crystal & space group & theory & result \\
\hline
orthorhombic Pr2O2Se & Amm2, No. 38 & DFT-r2SCAN & electronic part of the relative permittivity (εel) 5.10; lowest optical phonon frequency at Γ 64 cm^-1; highest zone-centre phonon wavenumber with the longitudinal-optical (LO) correction 533 cm^-1; average polar-mode frequency ⟨ω⟩ 101 cm^-1 \\
orthorhombic K3PtH6 (potassium platinum hydride) & Cmmm, No. 65 & DFT-r2SCAN & heat of formation -0.4 eV atom⁻¹ \\
hexagonal Sc2NS & P63/mmc, No. 194 & r2SCAN+rVV10 & density ρ 3.96 g/cm³; energy relative to the most stable decomposition products 35 meV per atom; cohesive energy per atom 6.25 eV atom⁻¹; total DOS at the Fermi energy 0.41 per eV per atom \\
rhombohedral RbIO3 & R3m, No. 160 & r2SCAN, of the electrons alone, at long wavelengths & refractive index n 1.821; birefringence 0.133 \\